uncovered (0001) face of ruthenium, surface Ru atom (bonded to 9 Ru, and to C of the adsorbate; 0.1 Å above the adsorbate-free surface's top heavy atom; one of 2 alike) beside intact adsorbed RuCpEt(CO)2, adsorption density 0.99 nm⁻² / PBEsol ΔSCF on r²SCAN+rVV10 geometries (remark: its lab check passed, but had no case like this; at best metastable, as a reacted form is lower) / Ru 3d5/2 BE (vs. EF, one-point calibration to experiment) 279.73 eV / Ru 3d5/2 binding energy shift relative to the substrate peak -0.26 eV
clean RuAl(110), Ru atom (bonded to 10 C) of intact adsorbed RuCp2, adsorption density 1.00 nm⁻² / RPBE ΔSCF on r²SCAN+rVV10 geometries (remark: its lab check passed, but had no case like this; its calibration, in a metal, may not carry over; at best metastable, as a reacted form is lower; a charge-transfer final state, so the main line may lie higher; less sure for a transition metal in a compound) / Ru 3d5/2 BE (vs. EF, one-point calibration to experiment) 280.40 eV